Calculated properties

1. NiAuF6 in C2/c: r2SCAN+U nearest neighbours (Ni–F) 1.92 Å, nearest neighbours (Au–F) 1.95 Å
2. CaPdAs in I41md: r2SCAN nearest neighbours (Pd–As) 2.44 Å, nearest neighbours (Ca–As) 3.16 Å
3. RaLa2MnS5 in I4/mcm: r2SCAN+rVV10 nearest neighbours (Mn–S) 2.34 Å, nearest neighbours (La–S) 2.82 Å, nearest neighbours (Ra–S) 3.45 Å
4. TiPd12Ag3 in P4/mmm: r2SCAN nearest neighbours (Pd–Pd) 2.71 Å, nearest neighbours (Ti–Pd) 2.71 Å, nearest neighbours (Pd–Ag) 2.79 Å
5. V2NiSi in P4/mmm: r2SCAN nearest neighbours (Ni–Si) 2.47 Å, nearest neighbours (V–V) 2.47 Å
6. MoCr3Ga2C2 in P3m1: r2SCAN nearest neighbours (Cr–C) 2.00 Å, nearest neighbours (Mo–C) 2.13 Å, nearest neighbours (Cr–Ga) 2.69 Å
7. TlNiSbCl6 in P312: r2SCAN+U+rVV10 nearest neighbours (Ni–Cl) 2.42 Å, nearest neighbours (Sb–Cl) 2.66 Å, nearest neighbours (Tl–Cl) 3.14 Å
8. Ni14AlGe in P4/mmm: r2SCAN nearest neighbours (Ni–Ni) 2.46 Å, nearest neighbours (Ni–Al) 2.48 Å, nearest neighbours (Ni–Ge) 2.48 Å